Simulation summary

Formula; Case; Functional; Remark; Result
Si₄₆N₃₂C₂₆H₂₈ model of a-SiCN:H at 21 at% H; reaction Si-N + NH3 → Si-NH2 + H-N of one molecule with one Si-N bond, at one 1.86 Å bond picked as typical, with the attacked Si bonded to 2 N and 2 C, and the leaving N to 3 Si at angles of 117° and 128° to the bond, at the transition state; r2SCAN+rVV10; "the glass is a bond-switching model; a higher saddle may lie on the way"; "Bader charge of the attacked Si 2.68 e; Bader charge of the leaving N -2.13 e; Bader charge of the molecule's N -1.46 e; Bader charge of the transferred H 0.47 e"
organosilicate glass (SiCOH) with one methyl group to each Si (modelled as Si22C22O33H66); reaction Si-CH3 + HCl → Si-Cl + CH4 of one molecule with one Si-CH3 bond, at one 1.84 Å bond picked as typical, with the attacked Si bonded to 3 O and 1 C, and the leaving C to 3 H and 1 Si at angles of 109°, 112° and 112° to the bond, with the molecule beside it, before it reacts; r2SCAN+rVV10; the glass is a bond-switching model; "Bader charge of the attacked Si 3.15 e; Bader charge of the leaving C -0.78 e; Bader charge of the molecule's Cl -0.42 e; Bader charge of the transferred H 0.39 e"
amorphous Si₄₀C₄₄H₆₀ (SiC:H, [H] = 42 at.%); reaction Si-CH3 + H2 → Si-H + CH4 of one molecule with one Si-CH3 bond, at one 1.88 Å bond picked as typical, with the attacked Si bonded to 4 C, and the leaving C to 3 H and 1 Si at angles of 106°, 108° and 120° to the bond, in the product; r2SCAN+rVV10; the glass is a bond-switching model; "Bader charge of the attacked Si 2.75 e; Bader charge of the molecule's attacking H -0.67 e"
non-crystalline SiOₓ of composition x = 1.75 (Si₄₀O₇₀ cell); reaction Si-O + HF → Si-F + H-O of one molecule with one Si-O bond, at one 1.65 Å bond picked for a low transition state, with the attacked Si bonded to 3 O and 1 Si, and the leaving O to 2 Si at an angle of 135° to the bond, at the transition state; r2SCAN+rVV10; the glass is a bond-switching model; "Bader charge of the attacked Si 2.37 e; Bader charge of the leaving O -1.56 e; Bader charge of the molecule's F -0.80 e; Bader charge of the transferred H 0.69 e"
Si-rich a-SiN:H with 13 at.% H (Si₅₂N₅₆H₁₆ model); reaction Si-Si + H2O → Si-OH + H-Si of one molecule with one Si-Si bond, at one 2.37 Å bond picked for a low product, with the attacked Si bonded to 3 N and 1 Si, and the leaving Si to 3 N and 1 Si at angles of 98°, 98° and 117° to the bond, at the transition state; r2SCAN+rVV10; the glass is a bond-switching model; "Bader charge of the attacked Si 2.81 e; Bader charge of the leaving Si 2.24 e; Bader charge of the molecule's O -1.32 e; Bader charge of the transferred H 0.10 e"
Si₃₆N₂₂C₂₈H₅₄ model of a-SiCN:H at 39 at% H; reaction Si-N + HBr → Si-Br + H-N of one molecule with one Si-N bond, at one 1.77 Å bond picked for a low transition state, with the attacked Si bonded to 1 H, 1 N and 2 C, and the leaving N to 1 H and 2 Si at angles of 114° and 121° to the bond, at the transition state; r2SCAN+rVV10; "the glass is a bond-switching model; the highest of 2 saddles"; "Bader charge of the attacked Si 2.81 e; Bader charge of the leaving N -1.88 e; Bader charge of the molecule's Br -0.36 e; Bader charge of the transferred H 0.27 e"
amorphous phosphosilicate with a 1:8 phosphorus-to-silicon atom ratio (represented by Si₃₂P₄O₇₄); reaction Si-O + HCl → Si-Cl + H-O of one molecule with one Si-O bond, at one typical 1.62 Å bond of the attacked SiO4 unit, leaving O shared by 2 Si with a bond angle of 141°, transition-state values; r2SCAN+rVV10; "the glass is a bond-switching model; other bonds change too; the highest of 2 saddles"; "Bader charge of the attacked Si 3.25 e; Bader charge of the leaving O -1.49 e; Bader charge of the molecule's Cl -0.72 e; Bader charge of the transferred H 0.61 e"
Zn₂SiO₄ glass; reaction Si-O + HF → Si-F + H-O of one molecule with one Si-O bond, at one 1.61 Å bond picked as typical, with the attacked Si bonded to 4 O, and the leaving O to 1 Si and 2 Zn at angles of 130° and 139° to the bond, before the molecule comes; r2SCAN+rVV10; a learned potential made the glass; "Bader charge of the attacked Si 3.22 e; Bader charge of the leaving O -1.50 e"
FSG (SiOF) with 7 at.% F (modeled as Si₃₆F₈O₆₈); reaction Si-O + HCl → Si-Cl + H-O of one molecule with one Si-O bond, at one 1.59 Å bond picked as typical, with the attacked Si bonded to 1 F and 3 O, and the leaving O to 2 Si at an angle of 153° to the bond, at the transition state; r2SCAN+rVV10; "the glass is a bond-switching model; the attacked bond doesn't fully break"; "Bader charge of the attacked Si 3.21 e; Bader charge of the leaving O -1.54 e; Bader charge of the molecule's Cl -0.74 e; Bader charge of the transferred H 0.68 e"
Si₂₇C₁₈O₄₅H₅₄ supercell representing low-k OSG (SiCOH) with 2 terminal methyls per 3 Si; reaction Si-CH3 + HCl → Si-Cl + CH4 of one molecule with one Si-CH3 bond, at one 1.84 Å bond picked for a low transition state, with the attacked Si bonded to 3 O and 1 C, and the leaving C to 3 H and 1 Si at angles of 109°, 112° and 112° to the bond, before the molecule comes; r2SCAN+rVV10; the glass is a bond-switching model; "Bader charge of the attacked Si 3.16 e; Bader charge of the leaving C -0.72 e"
a-SiBCN containing 8 at.% H (Si₂₈B₂₄N₅₄C₈H₁₀ cell); reaction Si-C + H2O → Si-OH + H-C of one molecule with one Si-C bond, cleavage product of one typical scissile bond (1.81 Å), from attack at Si bearing 2 N and 2 C, leaving-group C attached to 2 B and 2 Si at 81°, 104° and 132° to the original bond; r2SCAN+rVV10; "the glass is a bond-switching model; other bonds change too; the attacked bond doesn't fully break"; "Bader charge of the attacked Si 2.99 e; Bader charge of the leaving C -2.20 e; Bader charge of the molecule's O -1.38 e; Bader charge of the transferred H 0.06 e"
amorphous La2Si2O7; reaction Si-O + H2O → Si-OH + H-O of one molecule with one Si-O bond, at one 1.64 Å bond picked as typical, with the attacked Si bonded to 4 O, and the leaving O to 1 Si and 2 La at angles of 95° and 118° to the bond, before the molecule comes; r2SCAN+rVV10; a learned potential made the glass; "Bader charge of the attacked Si 3.22 e; Bader charge of the leaving O -1.51 e"
hydrogenated amorphous Si network (H₁₂Si₁₀₈) in which 10% of the atoms are H; reaction Si-Si + H2O → Si-OH + H-Si of one molecule with one Si-Si bond, at one 2.34 Å bond picked as typical, with the attacked Si bonded to 4 Si, and the leaving Si to 4 Si at angles of 106°, 106° and 109° to the bond, at the transition state; r2SCAN+rVV10; "a learned potential made the glass; other bonds change too; the highest of 2 saddles; a higher saddle may lie on the way"; "Bader charge of the attacked Si 0.00 e; Bader charge of the leaving Si 0.04 e; Bader charge of the molecule's O -1.36 e; Bader charge of the transferred H -0.30 e"
SiO₂ (amorphous, Si:OH = 6:1, model formula Si₃₆O₇₅H₆); reaction Si-OH + H2O → Si-OH + H2O of one molecule with one Si-OH bond, at one 1.6 Å bond picked as typical, with the attacked Si bonded to 4 O, and the leaving O to 1 H and 1 Si at an angle of 126° to the bond, in the product; r2SCAN+rVV10; the glass is a bond-switching model; "Bader charge of the attacked Si 3.26 e; Bader charge of the molecule's O -1.46 e"
amorphous hydrogenated silicon nitride (SiN:H) with 20 atomic percent hydrogen (simulation cell Si₄₄N₆₂H₂₆); reaction Si-H + H2O → Si-OH + H2 of one molecule with one Si-H bond, at one 1.49 Å bond picked for a low transition state, with the attacked Si bonded to 1 H and 3 N, and the leaving H to 1 Si, in the product; r2SCAN+rVV10; the glass is a bond-switching model; "Bader charge of the attacked Si 3.13 e; Bader charge of the molecule's O -1.48 e"
amorphous Si₂₈B₆P₄O₇₅ (BPSG, 3 B : 2 P : 14 Si); reaction Si-O + H2 → Si-H + H-O of one molecule with one Si-O bond, IS, molecule beside a single 1.61 Å bond chosen for low ETS, 4 O around the attacked Si and 2 Si around the leaving O, whose other bond lies at 149° to this one; r2SCAN+rVV10; the glass is a bond-switching model; "Bader charge of the attacked Si 3.28 e; Bader charge of the leaving O -1.62 e; Bader charge of the molecule's attacking H -0.05 e; Bader charge of the transferred H 0.05 e"
Si₂N₂O glass; reaction Si-O + H2 → Si-H + H-O of one molecule with one Si-O bond, at the product geometry following scission of a representative 1.65 Å bond in a 115° Si–O–Si linkage, attacked Si originally attached to 1 O and 3 N, leaving-group O to 2 Si; r2SCAN+rVV10; "a learned potential made the glass; other bonds change too"; "Bader charge of the attacked Si 3.00 e; Bader charge of the leaving O -1.54 e; Bader charge of the molecule's attacking H -0.66 e; Bader charge of the transferred H 0.61 e"
amorphous Si-O-C network in which 9% of the atoms are C and none are H (model stoichiometry Si₄₂C₁₀O₆₄); reaction Si-O + H2 → Si-H + H-O of one molecule with one Si-O bond, at one 1.68 Å bond picked for a low product, with the attacked Si bonded to 3 O and 1 C, and the leaving O to 2 Si at an angle of 125° to the bond, before the molecule comes; r2SCAN+rVV10; the glass is a bond-switching model; "Bader charge of the attacked Si 3.14 e; Bader charge of the leaving O -1.61 e"
organosilica glass (SiCOH) with Si:CH3 = 3:1 (model composition Si₃₀C₁₀O₅₅H₃₀); reaction Si-CH3 + H2 → Si-H + CH4 of one molecule with one Si-CH3 bond, pre-reactive complex, one typical scissile bond (1.84 Å), attack at Si bearing 3 O and 1 C, leaving-group C attached to 3 H and 1 Si at 111°, 111° and 111° to the scissile bond; r2SCAN+rVV10; the glass is a bond-switching model; "Bader charge of the attacked Si 3.16 e; Bader charge of the leaving C -0.75 e; Bader charge of the molecule's attacking H 0.01 e; Bader charge of the transferred H -0.01 e"
organosilicate glass (SiCOH) with CH2 as a quarter of its bridges (modelled as Si32C16O48H32); reaction Si-C + H2O → Si-OH + H-C of one molecule with one Si-C bond, at one 1.86 Å bond picked for a low transition state, with the attacked Si bonded to 3 O and 1 C, and the leaving C to 2 H and 2 Si at angles of 110°, 110° and 112° to the bond, with the molecule beside it, before it reacts; r2SCAN+rVV10; the glass is a bond-switching model; "Bader charge of the attacked Si 3.14 e; Bader charge of the leaving C -1.56 e; Bader charge of the molecule's O -1.24 e; Bader charge of the transferred H 0.63 e"
non-crystalline SiOₓ of composition x = 1.5 (Si₄₄O₆₆ cell); reaction Si-Si + NH3 → Si-NH2 + H-Si of one molecule with one Si-Si bond, at one 2.36 Å bond picked for a low product, with the attacked Si bonded to 2 O and 2 Si, and the leaving Si to 2 O and 2 Si at angles of 97°, 115° and 117° to the bond, in the product; r2SCAN+rVV10; the glass is a bond-switching model; "Bader charge of the attacked Si 2.40 e; Bader charge of the leaving Si 2.04 e; Bader charge of the molecule's N -1.64 e; Bader charge of the transferred H -0.68 e"
a-SiOCN containing 11 at.% H (Si₄₀O₄₀N₁₈C₁₀H₁₄ cell); reaction Si-O + NH3 → Si-NH2 + H-O of one molecule with one Si-O bond, at one 1.65 Å bond picked for a low transition state and for a low product, with the attacked Si bonded to 2 O and 2 N, and the leaving O to 2 Si at an angle of 134° to the bond, with the molecule beside it, before it reacts; r2SCAN+rVV10; the glass is a bond-switching model; "Bader charge of the attacked Si 3.18 e; Bader charge of the leaving O -1.63 e; Bader charge of the molecule's N -1.21 e; Bader charge of the transferred H 0.41 e"
Si₃N₄ glass; reaction Si-N + HCl → Si-Cl + H-N of one molecule with one Si-N bond, in the product formed at one 1.74 Å bond chosen for its low-lying saddle point, between the attacked Si (bonded to 4 N) and the leaving N (bonded to 3 Si, at 91° and 124° to the bond); r2SCAN+rVV10; "a learned potential made the glass; the molecule falls apart with no barrier; the attacked bond doesn't fully break"; "Bader charge of the attacked Si 3.08 e; Bader charge of the leaving N -2.06 e; Bader charge of the molecule's Cl -0.77 e; Bader charge of the transferred H 0.44 e"
Hf₂Si₂O₅N₂ glass; reaction Si-O + H2O → Si-OH + H-O of one molecule with one Si-O bond, at one 1.62 Å bond picked for a low transition state and for a low product, with the attacked Si bonded to 3 O and 1 N, and the leaving O to 2 Si at an angle of 132° to the bond, before the molecule comes; r2SCAN+rVV10; a learned potential made the glass; "Bader charge of the attacked Si 3.21 e; Bader charge of the leaving O -1.64 e"